We ran r2SCAN+rVV10 on LiBaMg₂MnO₄(PO₄)₂ (P3̄) and found that its net magnetization is 0.00 μB per atom. We ran revTPSS on Cu₂RuI₅ (Cm) and found that its net magnetization is 0.00 μB per atom. When GeS (Pbcn) is calculated with r2SCAN+rVV10, the net magnetization is 0.00 μB per atom. We ran DFT-r2SCAN on Lu4Si9O3N14 (Cm) and found that its net magnetization is 0.00 μB per atom.